| compound | space group | theory | formation energy per atom [eV/atom] |
|---|---|---|---|
| Cs2SiAs2 | Ibam | DFT (r2SCAN) | -0.61 |
| V3HfSr4O12 | Im-3m, No. 229 | DFT (r2SCAN) | -3.16 |
| Cu2RhTi2Ge2Si2 | Cmce, No. 64 | DFT (r2SCAN) | -0.38 |
| Ni4Pd5Cu | P4/mmm | DFT (LDA) | 0.01 |
| TiScYO5 | Pbam, No. 55 | DFT (r2SCAN) | -3.65 |
| RhYLa2O6 | Pc, No. 7 | r2SCAN+rVV10 | -3.11 |
| Cu3Sb2 | Pnma, No. 62 | DFT (PBEsol) | 0.01 |
| PrCe3 | Pm-3m, No. 221 | DFT (r2SCAN) | 0.10 |
| In2MgSiN4 | P21/m, No. 11 | DFT (r2SCAN) | -0.39 |
| Lu2MoO5 | P42/m | DFT (r2SCAN) | -3.17 |
| V2ZrS5 | P-1, No. 2 | r2SCAN+rVV10 | -1.43 |
| AlNiAsSe | P4/nmm, No. 129 | r2SCAN+rVV10 | -0.35 |
| Ni3FeMo2Si3 | Pnma, No. 62 | DFT (r2SCAN) | -0.44 |
| Sn8Ti3 | Pmmm, No. 47 | DFT (r2SCAN) | 0.06 |
| ZrAu2AsP | Pmmn | r2SCAN+rVV10 | -0.59 |
| VGaO3 | P63/mmc, No. 194 | hybrid DFT (HSE06) | -2.31 |